Computed values

* monoclinic HfO₂ (space group P2₁/c), interstitial nitrogen atom paired with an interstitial nitrogen atom (Nᵢ–Nᵢ), net charge -2, at the O lattice position having 3 Hf atoms 2.04 to 2.14 Å away: r2SCAN Bader charge of one O atom 2.8 Å from the defect center -1.28 e, avg. Bader charge (2 O sites, 3.0 Å from defect center) -1.33 e, Bader charge of one Hf atom 3.2 Å from the defect center 2.62 e, Bader charge of one Hf atom 3.3 Å from the defect center 2.61 e, Bader charge of one O atom 3.3 Å from the defect center -1.34 e, Bader charge on a single O atom at 3.4 Å from the defect centre, the lower of 2 distinct values there -1.33 e
* bond scission of adsorbed CH₃C(CH₂)(O)C(CH₂)CH₂ that gives CH₃C(CH₂)(O)C(CH)CH₂* and H* on ruthenium (101̄1): harmonic transition-state theory on RPBE//rev-vdW-DF2 log10(k_f/s⁻¹) at 200 °C 8.3, log10(k_f/s⁻¹) at 300 °C 9.1, log10(k_f/s⁻¹) at 400 °C 9.7, common logarithm of the rate constant of the back reaction in s⁻¹ per site, at 300 °C and unit coverages 6.0